{"compound": "NbAs₇O₁₃", "space_group": "R3m", "system": "gap: G0W0", "method": "the Bethe-Salpeter equation (on r2SCAN's bands, from G0W0's gap)", "theoretical energy of the lowest optically active exciton (with E_g from G0W0) [eV]": 5.22}
{"compound": "K₂GeSi₃O₉", "space_group": "P6₃/m", "system": "gap: G0W0", "method": "the Bethe-Salpeter equation (on r2SCAN's bands, from G0W0's gap)", "theoretical energy of the lowest optically active exciton (with E_g from G0W0) [eV]": 7.53}